Relaxed structures from a DFT study of these cases:
- Zn on Ga's site with added H near the interface of Al2O3 on GaN(0001)
- Zn on Ga's site near the interface of Al2O3 on GaN(0001)

They can include metastable forms and reference structures, such as a clean host or a free molecule. Learned potentials proposed many of the starting structures, and made any amorphous part.

A periodic cell (Al52Ga74H5N75O79Zn, charge +3, net moment 1 μB), relaxed in r2SCAN:
286
Lattice="11.4785 0 0 -0.4415 11.47 0 -0.3313 -0.3754 23.6772" pbc="T T T"
N 7.859 5.504 0.045
N 0.792 10.099 0.024
N 8.745 2.464 0.12
N 2.533 4.017 0.069
N 10.945 4.794 0.096
N 6.964 8.551 0.145
N 6.543 0.164 0.233
N 0.348 1.695 0.178
N 4.744 6.273 0.169
N 1.683 7.072 0.238
N 3.909 9.378 0.172
N 10.043 7.845 0.278
N 9.154 10.9 0.28
N 5.626 3.226 0.403
Ga 5.144 1.394 0.736
Ga 2.165 2.204 0.69
Ga 10.491 3.018 0.746
Ga 2.538 10.629 0.722
Ga 8.3 0.737 0.845
Ga 7.453 3.77 0.75
Ga 4.257 4.531 0.8
Ga 1.21 5.255 0.775
Ga 9.584 6.024 0.784
Ga 6.555 6.757 0.771
Ga 3.475 7.594 0.802
Ga 0.34 8.368 0.813
Ga 5.673 9.817 0.816
Ga 10.967 11.345 0.781
Ga 8.684 9.09 0.867
N 5.185 1.429 2.706
N 2.125 2.211 2.66
N 10.507 2.986 2.702
N 7.42 3.741 2.725
N 4.304 4.504 2.748
N 1.231 5.269 2.726
N 9.619 6.027 2.742
N 6.535 6.79 2.733
N 3.442 7.57 2.745
N 2.543 10.627 2.696
N 10.958 11.384 2.732
N 8.285 0.703 2.771
N 0.361 8.338 2.755
N 8.727 9.092 2.792
N 5.654 9.856 2.757
Ga 0.361 1.717 3.325
Ga 5.648 3.218 3.341
Ga 6.52 0.176 3.377
Ga 3.421 0.932 3.352
Ga 8.751 2.482 3.379
Ga 2.54 3.98 3.364
Ga 10.946 4.761 3.374
Ga 7.857 5.52 3.374
Ga 4.77 6.292 3.365
Ga 1.678 7.048 3.38
Ga 10.069 7.812 3.377
Ga 6.965 8.571 3.396
Ga 3.873 9.362 3.363
Ga 0.801 10.114 3.391
Ga 9.175 10.886 3.363
N 6.518 0.183 5.32
N 3.421 0.935 5.303
N 0.354 1.729 5.277
N 8.752 2.472 5.329
N 5.651 3.224 5.297
N 2.545 3.983 5.318
N 10.948 4.763 5.329
N 7.862 5.525 5.319
N 4.769 6.294 5.314
N 1.674 7.043 5.33
N 10.074 7.816 5.328
N 6.978 8.589 5.34
N 3.874 9.356 5.314
N 0.778 10.121 5.347
N 9.162 10.885 5.306
Ga 11.36 -0.041 5.876
Ga 4.319 4.503 5.925
Ga 3.436 7.571 5.95
Ga 8.283 0.688 5.958
Ga 5.181 1.449 5.951
Ga 2.105 2.201 5.972
Ga 10.514 2.985 5.975
Ga 7.414 3.745 5.95
Ga 1.23 5.264 5.983
Ga 9.622 6.041 5.971
Ga 6.539 6.803 5.952
Ga 0.352 8.328 5.996
Ga 8.756 9.099 5.963
Ga 5.641 9.869 5.953
Ga 2.545 10.628 5.986
N 11.245 0.08 7.822
N 8.283 0.677 7.906
N 5.184 1.45 7.892
N 2.112 2.176 7.931
N 10.523 2.977 7.932
N 7.429 3.738 7.893
N 4.33 4.502 7.865
N 1.239 5.211 7.948
N 9.618 6.023 7.916
N 6.564 6.808 7.89
N 3.45 7.558 7.896
N 0.369 8.211 7.921
N 8.803 9.089 7.912
N 5.688 9.87 7.897
N 2.633 10.621 7.906
H 0.029 10.859 8.051
Ga 8.751 2.453 8.54
Ga 5.658 3.224 8.5
Ga 4.796 6.286 8.489
Ga 7.023 8.598 8.52
Ga 3.943 9.342 8.537
Ga 6.518 0.203 8.557
Ga 3.442 0.902 8.6
Ga 0.36 1.731 8.644
Ga 2.601 3.948 8.55
Ga 10.916 4.756 8.588
Ga 7.865 5.519 8.562
Ga 1.709 6.98 8.575
Ga 10.104 7.78 8.603
Ga 9.151 10.879 8.585
Zn 1.199 9.699 8.852
N 5.657 3.245 10.415
N 4.809 6.311 10.401
N 7.024 8.655 10.442
N 6.513 0.238 10.497
N 3.421 0.907 10.547
N 8.764 2.437 10.471
N 2.626 3.957 10.504
N 7.838 5.524 10.513
N 10.101 7.741 10.549
N 3.884 9.359 10.476
N 9.253 10.874 10.514
N 0.37 1.625 10.617
N 10.898 4.735 10.552
N 1.722 7.008 10.557
N 0.849 9.975 10.722
Ga 7.413 3.715 11.047
Ga 1.246 5.2 11.02
Ga 4.399 4.549 11.068
Ga 6.533 6.859 11.083
Ga 3.509 7.574 11.1
Ga 8.802 9.105 11.111
Ga 5.663 9.911 11.068
Ga 8.301 0.664 11.183
Ga 5.166 1.518 11.173
Ga 2.146 2.2 11.227
Ga 10.493 2.921 11.152
Ga 9.555 6.014 11.289
Ga 0.359 8.207 11.325
Ga 2.578 10.604 11.271
Ga -0.481 11.26 11.317
H 8.358 0.567 12.712
O 1.127 5.034 12.844
O 6.613 7.384 12.832
O 4.807 1.962 12.924
O 7.345 3.36 12.858
O 4.832 4.798 12.88
O 3.903 7.486 12.889
O 9.101 8.963 12.928
O 5.359 9.976 12.871
O 1.839 2.453 13.05
O 10.411 3.006 13.07
O 9.065 6.136 13.125
O -0.244 10.741 13.121
O 2.591 10.837 13.125
O 0.247 7.849 13.197
Al 5.626 3.326 13.72
Al 8.163 7.673 13.681
Al 0.514 3.601 13.797
Al 5.318 8.361 13.813
Al 8.749 2.905 13.878
Al 4.051 6.038 13.926
Al 4.202 10.865 13.938
Al 0.866 6.377 13.962
Al 10.587 9.211 14.105
Al 1.15 11.165 14.335
Al 2.843 2.423 14.539
O 8.658 1.334 14.733
O -0.272 5.229 14.826
O 2.453 6.201 14.769
O 6.979 8.628 14.85
O 4.109 3.667 14.935
Al 9.372 5.744 14.901
O 5.544 0.477 14.983
O 4.276 9.407 14.973
O 5.107 6.845 15.058
O 9.68 7.635 15.1
O 0.411 0.798 15.197
O 3.035 0.762 15.217
O 6.654 2.993 15.204
O 9 4.021 15.172
O 0.718 9.643 15.244
O 9.445 10.251 15.23
Al 10.138 0.508 15.379
O 1.358 3.162 15.364
Al 7.028 1.189 15.574
O 7.574 5.973 15.594
Al 7.957 9.651 15.949
Al 6.519 7.32 16.122
Al 7.484 4.251 16.233
Al 4.507 0.843 16.458
Al 2.43 6.519 16.51
Al 0.597 2.001 16.623
Al -0.143 5.084 16.633
O 7.257 11.114 16.555
Al 4.342 4.005 16.665
Al 4.08 9.172 16.663
O 10.304 1.471 16.848
O 0.747 6.534 16.875
O 2.596 8.238 16.864
Al 0.98 9.114 16.9
O 9.743 5.836 16.969
Al 9.635 7.625 17.012
O 7.979 8.273 17.08
O 6.134 1.46 17.185
O 3.794 2.394 17.162
O 5.924 4.622 17.244
O 5.34 8.072 17.343
O 3.22 5.22 17.41
O 10.77 8.921 17.449
O 3.969 10.776 17.449
O 0.006 3.582 17.522
O 8.475 3.85 17.763
Al 9.521 2.48 18.034
Al 7.13 0.387 18.064
O 1.526 1.406 18.108
O 1.56 9.882 18.487
Al 9.05 5.388 18.693
O 8.454 1.224 18.78
Al 3.12 2.278 18.766
Al 5.897 4.733 19.03
O 9.692 7.234 19.015
Al 5.072 7.713 19.057
Al 10.254 9.32 19.125
Al 1.513 -0.018 19.231
O 5.891 10.827 19.249
O 2.123 3.673 19.348
Al 2.928 5.328 19.346
Al 4.077 10.682 19.344
O -0.644 11.044 19.329
Al 0.286 3.491 19.395
O 4.654 6.041 19.396
O 1.664 6.649 19.448
O 3.746 8.837 19.432
O 8.666 10.153 19.358
O 10.549 2.21 19.497
O 4.818 3.34 19.453
O 10.674 4.963 19.492
O 3.396 0.669 19.604
Al 1.941 8.456 19.646
Al 9.835 0.52 19.681
O 7.494 5.229 19.689
Al -0.201 6.684 19.824
O 6.497 8.119 19.937
Al 7.095 9.72 19.869
O 0.111 8.524 20.083
O 1.598 -0.245 21.144
Al 5.204 2.98 21.142
O 0.543 3.623 21.315
O 3.047 5.148 21.271
O 3.983 10.644 21.312
O 9.273 0.652 21.414
O 6.626 2.087 21.478
O 2.038 8.666 21.467
O 3.536 2.353 21.604
O 8.919 3.851 21.569
O 5.761 4.704 21.577
Al 7.566 5.124 21.637
O 10.783 6.333 21.564
O 7.223 9.772 21.643
Al 3.204 0.492 21.661
O 8.003 6.908 21.726
O 4.828 7.636 21.743
O 10.011 9.277 21.732
Al 0.474 9.608 21.748
Al 2.253 3.662 21.849
Al 8.3 2.14 21.912
Al 10.588 4.525 21.874
Al 6.626 8.075 21.872
Al 4.469 5.893 21.979
Al 3.669 9.015 21.983
Al 9.615 7.535 22.124
Al 8.749 10.49 22.134
H -0.001 1.3 22.833
H 6.226 -0.226 22.888
H 1.345 6.729 22.895
N 3.102 0.525 23.645

A periodic cell (Al52Ga74H5N75O79Zn, charge +4), relaxed in r2SCAN:
286
Lattice="11.4785 0 0 -0.4415 11.47 0 -0.3313 -0.3754 23.6772" pbc="T T T"
N 0.792 10.095 0.028
N 8.738 2.465 0.124
N 2.535 4.013 0.072
N 10.945 4.792 0.096
N 7.858 5.502 0.065
N 6.54 0.163 0.236
N 0.343 1.694 0.178
N 4.745 6.267 0.183
N 1.683 7.069 0.241
N 6.963 8.549 0.152
N 3.907 9.372 0.174
N 5.623 3.223 0.349
N 10.041 7.841 0.285
N 9.152 10.897 0.281
Ga 5.148 1.42 0.709
Ga 2.163 2.202 0.684
Ga 10.486 3.019 0.741
Ga 7.415 3.756 0.728
Ga 2.538 10.627 0.719
Ga 8.298 0.733 0.839
Ga 4.279 4.503 0.787
Ga 1.213 5.252 0.77
Ga 9.585 6.019 0.786
Ga 6.553 6.755 0.774
Ga 3.474 7.589 0.803
Ga 0.34 8.366 0.812
Ga 5.668 9.818 0.814
Ga 10.967 11.343 0.777
Ga 8.684 9.089 0.868
N 5.184 1.435 2.707
N 2.122 2.212 2.659
N 10.505 2.988 2.701
N 7.412 3.744 2.732
N 1.228 5.27 2.725
N 9.618 6.029 2.747
N 6.533 6.794 2.741
N 3.44 7.572 2.749
N 2.542 10.628 2.697
N 10.957 11.385 2.73
N 8.285 0.704 2.771
N 4.305 4.504 2.758
N 0.36 8.339 2.756
N 8.726 9.094 2.795
N 5.652 9.858 2.759
Ga 3.417 0.933 3.342
Ga 0.359 1.716 3.32
Ga 5.644 3.218 3.336
Ga 6.521 0.176 3.367
Ga 8.753 2.48 3.369
Ga 2.535 3.981 3.358
Ga 10.946 4.761 3.371
Ga 7.858 5.523 3.368
Ga 4.766 6.294 3.362
Ga 1.675 7.049 3.379
Ga 10.069 7.814 3.375
Ga 6.966 8.575 3.395
Ga 3.871 9.364 3.36
Ga 0.799 10.115 3.387
Ga 9.177 10.886 3.359
N 6.514 0.187 5.317
N 3.421 0.938 5.3
N 0.351 1.733 5.274
N 8.747 2.478 5.325
N 5.649 3.227 5.301
N 2.545 3.987 5.316
N 10.947 4.766 5.328
N 7.859 5.526 5.319
N 4.767 6.294 5.316
N 1.671 7.047 5.33
N 10.071 7.82 5.328
N 6.976 8.592 5.341
N 3.871 9.359 5.314
N 0.774 10.125 5.345
N 9.16 10.888 5.304
Ga 11.358 -0.037 5.872
Ga 8.282 0.691 5.95
Ga 5.177 1.448 5.948
Ga 7.412 3.747 5.949
Ga 4.315 4.505 5.924
Ga 6.537 6.805 5.949
Ga 3.432 7.573 5.947
Ga 5.638 9.869 5.947
Ga 2.102 2.205 5.967
Ga 10.514 2.989 5.971
Ga 1.228 5.268 5.981
Ga 9.624 6.045 5.969
Ga 0.35 8.333 5.993
Ga 8.755 9.102 5.96
Ga 2.54 10.629 5.98
N 11.245 0.084 7.819
N 8.283 0.681 7.902
N 5.182 1.452 7.89
N 2.11 2.181 7.926
N 10.519 2.98 7.929
N 7.428 3.741 7.893
N 4.329 4.505 7.864
N 1.238 5.215 7.945
N 9.618 6.028 7.913
N 6.563 6.811 7.888
N 3.451 7.561 7.894
N 0.37 8.216 7.919
N 8.803 9.093 7.912
N 5.688 9.875 7.892
N 2.629 10.624 7.901
H 0.032 10.864 8.042
Ga 6.519 0.205 8.548
Ga 8.751 2.457 8.536
Ga 5.655 3.228 8.499
Ga 4.795 6.289 8.489
Ga 7.022 8.601 8.516
Ga 3.941 9.347 8.533
Ga 3.435 0.907 8.598
Ga 0.359 1.735 8.643
Ga 2.598 3.952 8.55
Ga 10.915 4.76 8.587
Ga 7.865 5.524 8.562
Ga 1.709 6.984 8.575
Ga 10.104 7.785 8.603
Ga 9.153 10.882 8.58
Zn 1.196 9.704 8.854
N 5.656 3.249 10.412
N 4.81 6.314 10.4
N 7.023 8.66 10.439
N 6.515 0.242 10.491
N 3.42 0.911 10.543
N 8.763 2.44 10.47
N 2.625 3.96 10.501
N 10.897 4.738 10.549
N 7.839 5.529 10.511
N 10.101 7.745 10.547
N 3.883 9.365 10.47
N 9.251 10.88 10.514
N 0.369 1.629 10.614
N 1.723 7.012 10.554
N 0.848 9.979 10.722
Ga 7.412 3.72 11.049
Ga 1.245 5.204 11.023
Ga 4.397 4.551 11.072
Ga 6.533 6.861 11.085
Ga 3.509 7.579 11.099
Ga 8.803 9.107 11.114
Ga 5.661 9.912 11.068
Ga 8.301 0.668 11.169
Ga 5.167 1.519 11.166
Ga 2.146 2.203 11.23
Ga 10.495 2.926 11.156
Ga 9.556 6.017 11.295
Ga 0.36 8.208 11.33
Ga 2.578 10.606 11.274
Ga -0.479 11.266 11.322
H 8.35 0.561 12.708
O 1.123 5.038 12.842
O 6.621 7.394 12.828
O 4.824 1.951 12.916
O 7.346 3.362 12.854
O 4.828 4.795 12.882
O 3.913 7.496 12.883
O 9.107 8.966 12.926
O 5.362 9.989 12.868
O 1.841 2.456 13.05
O 10.409 3.01 13.069
O 9.066 6.135 13.126
O -0.241 10.747 13.123
O 2.592 10.836 13.123
O 0.248 7.847 13.196
Al 5.626 3.32 13.726
Al 8.172 7.676 13.687
Al 0.512 3.607 13.801
Al 5.327 8.372 13.816
Al 8.745 2.912 13.883
Al 4.058 6.05 13.92
Al 4.201 10.875 13.941
Al 0.869 6.379 13.969
Al 10.593 9.211 14.113
Al 1.155 11.159 14.347
Al 2.835 2.418 14.547
O 8.661 1.322 14.707
O -0.268 5.225 14.827
O 2.465 6.197 14.762
O 6.985 8.632 14.849
O 4.119 3.642 14.939
Al 9.374 5.741 14.909
O 5.547 0.486 14.983
O 4.285 9.416 14.973
O 5.115 6.853 15.052
O 9.674 7.635 15.098
O 0.42 0.792 15.212
O 3.042 0.754 15.214
O 6.672 2.988 15.198
O 9.003 4.021 15.178
O 0.718 9.63 15.241
O 9.45 10.254 15.229
Al 10.145 0.511 15.379
O 1.358 3.16 15.363
Al 7.035 1.186 15.574
O 7.575 5.972 15.604
Al 7.962 9.655 15.95
Al 6.524 7.324 16.125
Al 7.482 4.25 16.24
Al 4.51 0.846 16.465
Al 2.444 6.523 16.502
Al 0.6 2.012 16.634
Al -0.128 5.1 16.636
O 7.263 11.12 16.553
Al 4.334 3.998 16.669
Al 4.089 9.177 16.663
O 10.296 1.503 16.832
O 0.751 6.569 16.838
O 2.612 8.238 16.86
Al 0.979 9.082 16.896
O 9.753 5.837 16.971
Al 9.631 7.623 17.017
O 7.978 8.277 17.083
O 6.139 1.463 17.184
O 3.792 2.39 17.176
O 5.919 4.605 17.251
O 5.343 8.07 17.345
O 3.212 5.215 17.408
O 10.765 8.918 17.448
O 0.038 3.603 17.529
O 3.976 10.777 17.453
O 8.474 3.853 17.767
Al 9.505 2.476 18.041
Al 7.125 0.384 18.067
O 1.525 1.411 18.119
O 1.558 9.869 18.483
Al 9.052 5.387 18.697
O 8.452 1.214 18.784
Al 3.133 2.277 18.789
Al 5.892 4.713 19.038
O 9.688 7.227 19.02
Al 5.072 7.704 19.057
Al 10.257 9.323 19.121
Al 1.516 -0.026 19.223
Al 4.08 10.674 19.348
O 5.893 10.819 19.251
O -0.643 11.045 19.319
Al 0.289 3.487 19.395
O 2.13 3.671 19.368
Al 2.924 5.328 19.35
O 4.652 6.03 19.397
O 1.655 6.645 19.442
O 3.747 8.829 19.441
O 8.67 10.148 19.374
O 10.544 2.211 19.492
O 4.822 3.322 19.486
O 10.669 4.958 19.509
O 3.394 0.654 19.607
Al 1.94 8.451 19.646
Al 9.838 0.517 19.684
O 7.491 5.222 19.692
Al -0.206 6.683 19.832
O 6.496 8.11 19.943
Al 7.096 9.711 19.872
O 0.107 8.523 20.087
O 1.593 -0.256 21.144
Al 5.202 2.972 21.191
O 0.538 3.613 21.321
O 3.043 5.15 21.282
O 3.983 10.639 21.319
O 9.283 0.649 21.42
O 6.639 2.072 21.462
O 2.035 8.655 21.47
O 3.517 2.339 21.6
O 8.917 3.849 21.575
O 5.766 4.707 21.587
Al 7.566 5.119 21.619
O 10.784 6.334 21.573
O 7.221 9.764 21.649
Al 3.197 0.481 21.654
O 8 6.898 21.738
O 10.011 9.271 21.744
Al 0.472 9.6 21.747
Al 2.248 3.657 21.842
O 4.828 7.628 21.753
Al 8.309 2.136 21.909
Al 10.588 4.525 21.866
Al 6.623 8.068 21.871
Al 4.468 5.888 21.987
Al 3.667 9.008 21.98
Al 9.614 7.532 22.128
Al 8.749 10.484 22.131
H -0.004 1.299 22.832
H 6.224 -0.232 22.89
H 1.347 6.729 22.896
N 3.099 0.521 23.649

A periodic cell (Al52Ga74H5N75O79Zn), relaxed in r2SCAN:
286
Lattice="11.4785 0 0 -0.4415 11.47 0 -0.3313 -0.3754 23.6772" pbc="T T T"
N 7.863 5.502 0.034
N 0.795 10.091 0.029
N 8.741 2.461 0.102
N 2.527 4.011 0.075
N 10.953 4.791 0.113
N 6.965 8.557 0.145
N 6.543 0.175 0.222
N 0.338 1.692 0.183
N 4.752 6.269 0.162
N 1.686 7.069 0.242
N 3.908 9.368 0.184
N 10.047 7.837 0.287
N 9.156 10.892 0.279
Ga 5.165 1.487 0.662
Ga 2.16 2.198 0.692
Ga 7.358 3.742 0.668
Ga 4.317 4.473 0.74
Ga 2.546 10.628 0.737
Ga 8.303 0.736 0.845
Ga 10.475 3.015 0.758
Ga 1.222 5.251 0.788
Ga 9.578 6.009 0.797
Ga 6.558 6.754 0.768
Ga 3.484 7.576 0.811
Ga 0.344 8.363 0.829
Ga 5.673 9.832 0.821
Ga 10.968 11.339 0.79
Ga 8.686 9.087 0.88
N 5.195 1.447 2.651
N 2.116 2.209 2.665
N 10.501 2.981 2.709
N 7.399 3.734 2.668
N 4.316 4.497 2.703
N 1.226 5.274 2.729
N 9.615 6.021 2.745
N 6.534 6.792 2.726
N 3.441 7.566 2.747
N 2.543 10.624 2.7
N 10.957 11.378 2.731
N 8.292 0.697 2.771
N 0.357 8.339 2.761
N 8.726 9.096 2.8
N 5.653 9.86 2.756
Ga 3.443 0.936 3.318
Ga 0.348 1.702 3.336
Ga 5.645 3.219 3.323
Ga 2.553 3.995 3.326
Ga 6.513 0.188 3.363
Ga 8.729 2.489 3.365
Ga 10.942 4.756 3.379
Ga 7.844 5.505 3.355
Ga 4.768 6.28 3.352
Ga 1.674 7.053 3.386
Ga 10.062 7.809 3.386
Ga 6.961 8.573 3.402
Ga 3.873 9.36 3.365
Ga 0.799 10.119 3.407
Ga 9.182 10.887 3.392
N 6.522 0.181 5.313
N 3.437 0.946 5.278
N 0.349 1.707 5.295
N 8.744 2.472 5.323
N 5.648 3.226 5.286
N 2.549 4.015 5.293
N 10.943 4.753 5.334
N 7.852 5.518 5.307
N 4.764 6.292 5.307
N 1.668 7.045 5.329
N 10.065 7.811 5.328
N 6.971 8.588 5.343
N 3.873 9.355 5.311
N 0.79 10.116 5.348
N 9.186 10.884 5.335
Ga 2.12 2.236 5.837
Ga 5.196 1.448 5.941
Ga 7.412 3.742 5.946
Ga 4.327 4.504 5.911
Ga 6.536 6.798 5.946
Ga 3.432 7.57 5.946
Ga 11.388 -0.076 5.999
Ga 8.294 0.68 5.961
Ga 10.51 2.969 5.974
Ga 1.22 5.274 5.976
Ga 9.613 6.034 5.965
Ga 0.347 8.326 6.002
Ga 8.753 9.093 5.971
Ga 5.637 9.867 5.96
Ga 2.558 10.631 5.98
H 1.805 1.108 7.658
N -0.105 -0.032 7.929
N 8.297 0.669 7.913
N 5.221 1.46 7.892
N 2.076 2.081 7.881
N 10.487 2.982 7.94
N 7.407 3.748 7.896
N 4.297 4.48 7.862
N 9.596 6.02 7.913
N 6.534 6.803 7.891
N 3.424 7.559 7.894
N 0.338 8.244 7.918
N 8.769 9.085 7.919
N 5.644 9.869 7.906
N 2.605 10.663 7.902
N 1.219 5.212 7.95
Ga 8.71 2.455 8.542
Ga 5.648 3.235 8.51
Ga 4.763 6.295 8.484
Ga 6.986 8.608 8.512
Ga 3.857 9.357 8.533
Ga 6.539 0.183 8.554
Ga 2.575 3.998 8.555
Ga 10.889 4.763 8.584
Ga 7.843 5.53 8.558
Ga 1.666 7.055 8.569
Ga 10.085 7.79 8.581
Zn 0.797 10.071 8.644
Ga 9.211 10.869 8.57
Ga 3.569 0.859 8.656
Ga 0.178 1.671 8.719
N 5.632 3.246 10.435
N 4.776 6.305 10.407
N 6.992 8.656 10.445
N 6.49 0.24 10.504
N 8.735 2.449 10.482
N 2.59 3.943 10.488
N 7.813 5.529 10.52
N 10.072 7.746 10.541
N 3.856 9.366 10.48
N 9.22 10.882 10.525
N 3.414 0.913 10.573
N 10.87 4.741 10.559
N 1.698 7.01 10.557
N 0.326 1.637 10.664
N 0.805 10.005 10.666
Ga 1.217 5.208 11.005
Ga 7.392 3.72 11.057
Ga 4.376 4.545 11.069
Ga 6.508 6.863 11.067
Ga 3.485 7.578 11.082
Ga 8.779 9.102 11.088
Ga 5.633 9.91 11.056
Ga 8.286 0.658 11.178
Ga 5.167 1.514 11.195
Ga 2.119 2.189 11.219
Ga 10.456 2.939 11.173
Ga 2.526 10.582 11.234
Ga 9.532 6.026 11.276
Ga 0.345 8.238 11.258
Ga -0.508 11.237 11.323
H 8.307 0.617 12.712
O 1.109 5.027 12.837
O 6.585 7.377 12.833
O 7.316 3.38 12.881
O 4.757 4.773 12.911
O 3.881 7.5 12.885
O 9.075 8.966 12.924
O 5.344 9.985 12.876
O 4.804 1.942 12.956
O 1.837 2.457 13.054
O 10.387 3.01 13.098
O 9.031 6.129 13.137
O -0.274 10.737 13.143
O 2.567 10.849 13.122
O 0.219 7.853 13.178
Al 8.144 7.674 13.661
Al 5.603 3.317 13.752
Al 0.505 3.598 13.801
Al 5.3 8.369 13.804
Al 8.716 2.903 13.901
Al 4.02 6.062 13.918
Al 0.836 6.381 13.939
Al 4.182 10.876 13.939
Al 10.57 9.208 14.077
Al 1.133 11.15 14.326
Al 2.836 2.413 14.544
O 8.648 1.326 14.755
O -0.292 5.233 14.826
O 2.424 6.199 14.765
Al 9.336 5.736 14.916
O 6.966 8.614 14.855
O 5.523 0.466 15.015
O 4.118 3.609 15.002
O 4.259 9.407 14.975
O 5.083 6.846 15.059
O 9.644 7.622 15.107
O 0.418 0.796 15.195
O 6.653 2.977 15.229
O 8.978 4.016 15.198
O 0.718 9.635 15.246
O 9.439 10.242 15.235
O 3.027 0.77 15.251
Al 10.145 0.5 15.371
O 1.352 3.162 15.369
Al 7.015 1.169 15.593
O 7.527 5.937 15.657
Al 7.953 9.637 15.949
Al 6.499 7.313 16.127
Al 7.46 4.221 16.298
Al 4.486 0.846 16.503
Al 2.417 6.495 16.512
Al 0.618 1.978 16.644
Al -0.161 5.062 16.631
O 7.238 11.089 16.562
Al 4.342 3.971 16.733
Al 4.069 9.159 16.665
O 10.315 1.442 16.847
O 0.744 6.493 16.906
O 2.584 8.219 16.854
Al 0.978 9.109 16.899
O 9.73 5.826 16.967
Al 9.619 7.612 17.021
O 7.966 8.268 17.088
O 6.138 1.444 17.207
O 3.809 2.379 17.289
O 5.325 8.052 17.349
O 5.92 4.529 17.374
O 3.229 5.222 17.42
O 10.769 8.901 17.442
O -0.019 3.556 17.515
O 3.972 10.755 17.46
O 8.497 3.823 17.783
Al 9.55 2.46 18.032
Al 7.136 0.372 18.08
O 1.499 1.404 18.132
O 1.557 9.864 18.481
Al 9.059 5.365 18.701
O 8.483 1.19 18.763
Al 3.296 2.328 18.977
O 9.696 7.227 19.01
Al 5.07 7.68 19.065
Al 10.263 9.303 19.122
Al 1.525 -0.015 19.213
Al 5.89 4.643 19.204
O 8.674 10.125 19.35
O 5.899 10.798 19.254
O -0.636 11.021 19.313
Al 0.306 3.467 19.388
O 2.13 3.685 19.352
Al 2.924 5.326 19.375
O 4.645 6.015 19.427
O 3.745 8.816 19.425
Al 4.085 10.657 19.359
O 10.554 2.199 19.508
O 10.703 4.961 19.46
O 1.672 6.648 19.461
O 3.393 0.609 19.601
Al 9.854 0.501 19.677
O 4.805 3.277 19.673
O 7.532 5.216 19.707
Al 1.942 8.451 19.652
Al -0.195 6.67 19.817
O 6.498 8.096 19.936
Al 7.107 9.691 19.864
O 0.114 8.508 20.081
O 1.577 -0.274 21.139
O 6.729 2.086 21.338
O 0.533 3.62 21.312
O 3.041 5.141 21.303
O 3.976 10.626 21.324
O 9.318 0.631 21.41
O 3.4 2.29 21.548
O 5.804 4.775 21.529
O 2.039 8.655 21.471
Al 5.238 2.943 21.552
O 8.958 3.86 21.576
Al 7.601 5.136 21.649
O 10.787 6.324 21.559
O 7.236 9.763 21.634
Al 3.164 0.461 21.674
O 8.021 6.924 21.724
O 4.829 7.647 21.74
O 10.021 9.266 21.733
Al 0.473 9.595 21.761
Al 8.344 2.135 21.892
Al 2.232 3.647 21.863
Al 10.604 4.523 21.906
Al 6.631 8.072 21.886
Al 4.477 5.901 21.977
Al 3.665 9.008 22.009
Al 9.629 7.53 22.139
Al 8.76 10.48 22.139
H -0.015 1.294 22.839
H 6.249 -0.232 22.879
H 1.352 6.724 22.899
N 3.094 0.514 23.647
N 5.262 2.869 23.641
